First-principles data

formula, case, theory, remark, result
amorphous In-Ga oxide (In:Ga = 1:2), "Ga atom (bonded to 4 O; 3.17 Å from the defect) at an O vacancy holding two H (charge 0; as two H on metals; the missing O was bonded to 2 Ga; nearest metals Ga at 1.7 Å, Ga at 1.9 Å, Ga at 2.6 Å, In at 3.4 Å and In at 3.5 Å)", HSE06 on r2SCAN geometries, such values missed their lab check; a learned potential made the glass; includes a lasting rearrangement of the glass, quadrupole coupling C_Q of ⁷¹Ga 18.1 MHz
am-Ga2O3, "Ga atom (bonded to 5 O at 1.86 to 2.01 Å), defect-free, quenched sample 7", HSE06 on r2SCAN geometries, such values missed their lab check; a learned potential made the glass, quadrupole coupling C_Q of ⁷¹Ga -7.0 MHz
a-InGaZnO (In:Ga:Zn = 1:4:1), "Ga atom (bonded to 4 O at 1.81 to 1.90 Å) (the 3rd highest in coupling of 3 such), defect-free, quenched sample 6", HSE06 on r2SCAN geometries, "such values missed their lab check; a learned potential made the glass; the sign means little, as η is near 1", quadrupole coupling C_Q of ⁷¹Ga -17.2 MHz
amorphous In-Ga oxide (In:Ga = 1:1), "Ga atom (bonded to 6 O; 2.78 Å from the defect) at interstitial H (charge -1; as a hydroxyl; nearest metals Ga at 2.4 Å, In at 2.5 Å, In at 2.6 Å, Ga at 2.6 Å and Ga at 2.8 Å)", LAK on r2SCAN geometries, "such values missed their lab check; a learned potential made the glass; it may ionize in a larger cell; metals trap two of the electrons, and in HSE06 such forms are almost never as stable as charge +1; includes a lasting rearrangement of the glass", quadrupole coupling C_Q of ⁷¹Ga -16.6 MHz
amorphous Ga-Zn oxide (Ga:Zn = 1:1), "Ga atom (bonded to 4 O; 2.37 Å from the defect) at interstitial H (charge -1; as H on metal; nearest metals Zn at 1.6 Å, Ga at 2.1 Å, Ga at 2.4 Å, Zn at 3.0 Å and Zn at 3.1 Å)", DFT (r2SCAN), such values missed their lab check; a learned potential made the glass; usually not the lowest form at this charge, quadrupole coupling C_Q of ⁷¹Ga -17.9 MHz; field-gradient asymmetry η 0.84
amorphous oxide of In and Ga in the atomic ratio 1:5, "Ga atom (bonded to 5 O; to 4 O without the defect; 2.32 Å from the defect) at interstitial H (charge -1; as a hydroxyl; nearest metals Ga at 2.3 Å, Ga at 2.5 Å, Ga at 2.6 Å, Ga at 2.7 Å and Ga at 2.9 Å)", LAK on r2SCAN geometries, "such values missed their lab check; a learned potential made the glass; metals trap two of the electrons, and in HSE06 such forms are almost never as stable as charge +1; includes a lasting rearrangement of the glass", quadrupole coupling C_Q of ⁷¹Ga 8.4 MHz
amorphous oxide of Ga and Zn in the atomic ratio 5:1, "Ga atom (bonded to 4 O; 2.56 Å from the defect) at an O vacancy (charge +2; the missing O was bonded to 2 Ga and 1 Zn; nearest metals Zn at 2.1 Å, Ga at 2.4 Å, Ga at 2.6 Å, Ga at 2.9 Å and Ga at 3.2 Å)", DFT (r2SCAN), such values missed their lab check; a learned potential made the glass, quadrupole coupling C_Q of ⁷¹Ga 25.1 MHz; field-gradient asymmetry η 0.77
amorphous Ga-Zn oxide (Ga:Zn = 2:1), "Ga atom (bonded to 4 O; 3.99 Å from the defect) at interstitial H (charge -1; as H on metal; nearest metals Ga at 1.6 Å, Zn at 1.8 Å, Ga at 3.0 Å, Ga at 3.1 Å and Ga at 3.2 Å)", HSE06 on r2SCAN geometries, such values missed their lab check; a learned potential made the glass; usually not the lowest form at this charge; includes a lasting rearrangement of the glass, quadrupole coupling C_Q of ⁷¹Ga -19.9 MHz
a-InGaZnO (In:Ga:Zn = 1:2:1), "Ga atom (bonded to 5 O; 2.77 Å from the defect) (the lower in coupling of 2 such) at interstitial H (charge +1; as a hydroxyl; nearest metals Ga at 2.3 Å, In at 2.6 Å, Ga at 2.8 Å, Ga at 2.8 Å and Ga at 2.9 Å)", HSE06 on r2SCAN geometries, such values missed their lab check; a learned potential made the glass, quadrupole coupling C_Q of ⁷¹Ga -22.2 MHz
a-InGaZnO (In:Ga:Zn = 2:1:3), "Ga atom (bonded to 4 O; 3.88 Å from the defect) at an O vacancy (charge +2; the missing O was bonded to 2 In and 2 Zn; nearest metals In at 2.4 Å, In at 2.4 Å, Zn at 2.6 Å, Zn at 3.4 Å and Zn at 3.5 Å)", DFT (r2SCAN), "such values missed their lab check; a learned potential made the glass; the sign means little, as η is near 1", quadrupole coupling C_Q of ⁷¹Ga -14.2 MHz; field-gradient asymmetry η 0.90
amorphous In-Ga-Zn oxide (In:Ga:Zn = 2:3:1), "Ga atom (with a share of the trapped electrons; neighbours O at 1.85, 1.85 and 1.94 Å; nearest metal In at 2.70 Å; 1.68 Å from the defect) at an O vacancy with one H 2.5 Å away (charge -1; as H on metal; the missing O was bonded to 2 In, 1 Ga and 1 Zn; the metals nearest to the vacant site are In at 1.6 Å, Ga at 1.7 Å, Zn at 2.3 Å, In at 2.6 Å and In at 3.5 Å)", DFT (r2SCAN), "such values missed their lab check; a learned potential made the glass; metals trap two of the electrons, and in HSE06 such forms are almost never as stable as charge +1", quadrupole coupling C_Q of ⁷¹Ga 12.8 MHz; field-gradient asymmetry η 0.11
amorphous oxide of Ga and Zn in the atomic ratio 1:2, "Ga atom (bonded to 4 O; 3.44 Å from the defect) at an O vacancy (charge 0; the missing O was bonded to 2 Ga and 1 Zn; nearest metals Zn at 1.5 Å, Ga at 1.9 Å, Ga at 2.4 Å, Zn at 3.2 Å and Zn at 3.4 Å)", LAK on r2SCAN geometries, "such values missed their lab check; a learned potential made the glass; the sign means little, as η is near 1", quadrupole coupling C_Q of ⁷¹Ga 7.9 MHz
a-InGaZnO (In:Ga:Zn = 2:1:2), "Ga atom (bonded to 5 O at 1.86 to 2.33 Å), defect-free, quenched sample 5", DFT (r2SCAN), "such values missed their lab check; a learned potential made the glass; the sign means little, as η is near 1", quadrupole coupling C_Q of ⁷¹Ga 15.4 MHz; field-gradient asymmetry η 0.93
a-InGaZnO (In:Ga:Zn = 1:3:2), "Ga atom (bonded to 4 O; 2.78 Å from the defect) at interstitial H (charge +1; as a hydroxyl; nearest metals Zn at 2.3 Å, In at 2.6 Å, Ga at 2.8 Å, Zn at 2.9 Å and Ga at 2.9 Å)", LAK on r2SCAN geometries, such values missed their lab check; a learned potential made the glass; includes a lasting rearrangement of the glass, quadrupole coupling C_Q of ⁷¹Ga 12.8 MHz
amorphous In-Ga-Zn oxide (In:Ga:Zn = 3:2:1), "Ga atom (neighbours O at 1.85, 1.89, 1.97 and 2.18 Å; H at 1.67 Å; nearest metal In at 3.05 Å; 1.67 Å from the defect) at an O vacancy holding one H (charge +1; as H on metal; the missing O was bonded to 1 In, 1 Ga and 1 Zn; nearest metals Ga at 1.7 Å, In at 2.0 Å, Zn at 3.2 Å, Ga at 3.2 Å and In at 3.7 Å)", DFT (r2SCAN), such values missed their lab check; a learned potential made the glass; includes a lasting rearrangement of the glass, quadrupole coupling C_Q of ⁷¹Ga 13.0 MHz; field-gradient asymmetry η 0.76
a-InGaZnO (In:Ga:Zn = 2:1:1), "Ga atom (bonded to 4 O; to 5 O without the defect; 2.95 Å from the defect) at an O vacancy holding one H (charge +1; as H on metal; the missing O was bonded to 1 In, 2 Ga and 1 Zn; nearest metals Ga at 1.8 Å, Zn at 1.8 Å, In at 2.2 Å, Ga at 2.9 Å and In at 3.7 Å)", LAK on r2SCAN geometries, such values missed their lab check; a learned potential made the glass, quadrupole coupling C_Q of ⁷¹Ga 19.9 MHz
a-InGaZnO (In:Ga:Zn = 1:3:6), "Ga atom (bonded to 4 O at 1.82 to 1.87 Å) (the lower in coupling of 2 such), defect-free, quenched sample 8", DFT (r2SCAN), such values missed their lab check; a learned potential made the glass, quadrupole coupling C_Q of ⁷¹Ga 10.3 MHz; field-gradient asymmetry η 0.76
amorphous In-Ga oxide (In:Ga = 2:1), "Ga atom (bonded to 4 O; 3.50 Å from the defect) at an O vacancy holding two H (charge +2; as one H on metal and a hydroxyl; the missing O was bonded to 2 In and 2 Ga; nearest metals Ga at 1.9 Å, In at 2.2 Å, In at 2.3 Å, Ga at 3.3 Å and Ga at 3.5 Å)", DFT (r2SCAN), such values missed their lab check; a learned potential made the glass, quadrupole coupling C_Q of ⁷¹Ga -13.2 MHz; field-gradient asymmetry η 0.79